formula; space group; theory; formation energy [eV per atom]
KSrBiCl6; P-31c; r2SCAN+rVV10; -2.02
monoclinic InTiVBr6; C2; r2SCAN+U+rVV10; -1.16
tetragonal IrAuZn; P4/nmm; r2SCAN meta-GGA; -0.15
rhombohedral Li2SrCu2Sb2; R-3m; r2SCAN meta-GGA; -0.64